We ran DFT-LDA on Hf2S2SeTe [Cm] and found that its electronic density of states near the Fermi level (within about 0.2 eV) is 0.091 states/eV per atom.
When Ga2Al2N3P [R3m] (+1% biaxial strain in the (0001) plane) is calculated with SG4, the electronic density of states near the Fermi level (within about 0.2 eV) is 0.083 states/eV per atom.
We ran DFT (PBEsol) on rock-salt zinc(II) sulfide and found that its electronic density of states near the Fermi level (within about 0.2 eV) is 0.239 states/eV per atom and its avg. Fermi velocity vF is 3.658 10⁵ m/s.
We ran r²SCAN+SOC on Mg5RhZn [P4/mmm] and found that its electronic density of states near the Fermi level (within about 0.2 eV) is 0.403 states/eV per atom.
When RbCu4Bi3 intermetallic [P4/mmm] is calculated with r2SCAN meta-GGA (remark: doubtful), the electronic density of states near the Fermi level (within about 0.2 eV) is 0.261 states/eV per atom.
When Ti4CN3 [Cmmm] is calculated with AM05, the electronic density of states near the Fermi level (within about 0.2 eV) is 0.368 states/eV per atom.
We ran r2SCAN meta-GGA on NdPd2Sn2 [I4/mmm] (remark: doubtful: the cell isn't fully relaxed) and found that its electronic density of states near the Fermi level (within about 0.2 eV) is 3.293 states/eV per atom, its spin polarization near the Fermi level is 81.62 % and its largest on-site spin moment is 3.108 μB.
When HfNi2Ru4Zn [Amm2] (-2.25% biaxial strain in the (001) plane) is calculated with HSE06 hybrid DFT, the electronic density of states near the Fermi level (within about 0.2 eV) is 0.630 states/eV per atom, the energy relative to the unstrained structure is 14.22 meV/atom and the half-trace of the in-plane stress tensor (compression negative) is -7.735 GPa.